Simulation summary

[r2SCAN+SOC] BaRh2Zn [R3m]: density of states within about 0.4 eV of the Fermi energy = 0.808 states/eV per atom
[GGA-PBEsol] ScCo4Al [F-43m], Ga substituting for Co, 1 in 16 (remark: doubtful): total magnetization of the cell = 12.49 μ_B
[r²SCAN] TaWN2 [P3m1]: lattice constant a = 3.038 Å, lattice parameter c = 12.38 Å, ρ_calc = 13.19 g/cm^3, average distance from each atom to its closest neighbor = 1.964 Å, shortest interatomic distance = 1.947 Å
[r2SCAN+SOC] Ta3Mo [P4/nmm], neutral Ta vacancy (next to 4 Mo and 10 Ta), 32-atom cell, Ta-rich: energy of formation = 4.18 eV
[MACE-MPA-0 (machine-learned potential)] Ge7Si5C2 [R3m]: compression modulus = 81 GPa
[GGA-PBEsol] SnGeSe2, sheet: E_vac − E_VBM = 4.29 eV
[r²SCAN] ordered Mg0.4Cd0.6S0.8Se0.2 [Imm2], (100) facet, 8.2 Å thick: E_vac − E_VBM = 6.40 eV
[r²SCAN] Cd2SnGeAs4 [P-42m]: density of states within about 0.4 eV of the Fermi energy = 0.148 states/eV per atom, formation energy referenced to the P-4m2 phases of CdGeAs2 and CdSnAs2 = 2.164 meV per atom